{"compound": "AgAu3Hg4S4", "space_group": "P-1", "method": "SOGGA", "remark": "doubtful: it includes the strain energy of another functional's geometry", "heat of formation [eV/atom]": -0.06}
{"compound": "O3-NaTiS2", "space_group": "R-3m, no. 166", "method": "BEEF-vdW", "remark": "doubtful: it includes the strain energy of another functional's geometry", "heat of formation [eV/atom]": -1.41}
{"compound": "N1 O3 Sr2 Ta1", "space_group": "Cmcm, no. 63", "method": "mBEEF", "remark": "doubtful: it includes the strain energy of another functional's geometry", "heat of formation [eV/atom]": -2.74}
{"compound": "Cs1 In3", "space_group": "I-4m2, no. 119", "method": "HSE06", "remark": "doubtful: it includes the strain energy of another functional's geometry", "heat of formation [eV/atom]": -0.20}